Computed values

1. hexagonal Sc5Ge3 (space group P63/mcm, no. 193), (0001) biaxial strain, ε = -3%: hybrid DFT (HSE06) (remark: doubtful: the average over energy may be far from the value at the Fermi level itself, and can even change the other way) electronic density of states near the Fermi level (within about 0.4 eV) 0.403 states/eV per atom
2. MgCuS2 (space group P3m1): DFT (PBEsol) ΔEf -0.7 eV/atom
3. Fe2NiB (space group I-4), +4.5% uniaxial strain along [100]: DFT (r2SCAN) (remark: doubtful: the cells may differ in a second way, such as a distortion that only some of them made, so their differences needn't come from the stated change) cell volume per atom 10 Å³/atom
4. orthorhombic CoSiPt4 (space group Cmmm, no. 65): AM05 (remark: doubtful: it includes the strain energy of another functional's geometry) ΔEf -0.3 eV/atom